Simulation summary

r²SCAN with spin–orbit coupling gives MoO2Cl2·H2O (Pmn2_1, #31) a r2SCAN gap with the coupling of 2.63 eV.

r²SCAN with spin–orbit coupling predicts that K3TlY2O6 (C2/m, #12) has a r2SCAN gap with the coupling of 2.55 eV.

r²SCAN with spin–orbit coupling predicts that RbTlF2 (Pmc2_1, #26) has a r2SCAN gap with the coupling of 3.15 eV.

r²SCAN with spin–orbit coupling gives SiO2 (Cm, #8) a r2SCAN gap with the coupling of 6.39 eV. In experiments on SiO2 (quartz, P3121), the band gap is 9.0 eV (approximate).

r²SCAN with spin–orbit coupling predicts that SeICl (P1, #1) has a r2SCAN gap with the coupling of 1.12 eV.

r²SCAN with spin–orbit coupling gives HfZr2Ni4Bi2Sb2 (I-42m, #121) a r2SCAN gap with the coupling of 0.64 eV.

r²SCAN with spin–orbit coupling gives YBi3Se6 (P21/m) a r2SCAN gap with the coupling of 0.49 eV.

r²SCAN with spin–orbit coupling predicts that C8H34Al2N6O16P4 (P-1, #2) has a r2SCAN gap with the coupling of 5.99 eV.